DFT results

We ran hybrid DFT (HSE06) on a tungsten-for-hafnium substitution complexed with a sulfur-for-oxygen substitution in monoclinic HfO₂ (charge +1, spin 1/2, on the O site with 4 Hf at a mean 2.20 Å, about C1 symmetry, nucleus: S with 1 W at 2.27 Å and 3 Hf at 2.44 to 2.50 Å, part of the defect, 2.27 Å from the atom with the most spin) and found that its ³³S nuclear quadrupole coupling constant is -9.59 MHz, its quadrupolar asymmetry parameter ηQ is 0.43, its integrated spin magnetization in the atom's Voronoi volume is 0.032 electrons, its local s-channel spin population (PAW-sphere projection) is -0.002 electrons, its p-orbital spin population in the atom's PAW sphere is -0.001 electrons and its Nd↑ − Nd↓ in the atom's PAW sphere is 0.010 electrons.

When a sulfur-for-carbon substitution complexed with a sulfur-for-carbon substitution in 4H-SiC (space group P6₃mc) (4H polytype, charge +1, spin 1/2, on the hexagonal site of C and the quasi-cubic site of C, about Cs symmetry, nucleus: S with 4 Si at 2.17 to 2.55 Å, part of the defect, 3.36 Å from the atom with the most spin) is calculated with PBEsol on HSE06 geometries, the ³³S nuclear quadrupole coupling constant is 9.89 MHz and the integrated spin magnetization in the atom's Voronoi volume is 0.002 electrons.

We ran hybrid DFT (HSE06) on a sulfur-for-oxygen substitution complexed with a phosphorus-for-silicon substitution in α-quartz SiO₂ (space group P3₂21) (charge 0, spin 1/2, about C1 symmetry, nucleus: S with 1 Si at 2.06 Å and 1 P at 2.23 Å, part of the defect, 2.23 Å from the atom with the most spin) (remark: this charge is never the stable one) and found that its ³³S nuclear quadrupole coupling constant is 24.5 MHz, its quadrupolar asymmetry parameter ηQ is 0.37, its integrated spin magnetization in the atom's Voronoi volume is 0.348 electrons, its local s-channel spin population (PAW-sphere projection) is 0.012 electrons, its p-orbital spin population in the atom's PAW sphere is 0.226 electrons and its Nd↑ − Nd↓ in the atom's PAW sphere is 0.004 electrons.